Calculated properties

According to rev-vdW-DF2, cyclo[CH(SiH₃)CHCHCHCH] on NiSi(010), terminated by both Ni and Si, axes b < a < c has a d_min(Si–Ni), adsorbate Si to surface Ni of 2.31 Å, a d_min(H–Ni), adsorbate H to surface Ni of 1.58 Å, a d_min(C–Si), adsorbate C to surface Si of 1.93 Å, a d_min(C–Ni), adsorbate C to surface Ni of 2.15 Å, a longest Si-H bond length in the adsorbate of 1.72 Å and a r(Si–C) within the adsorbate of 1.91 Å.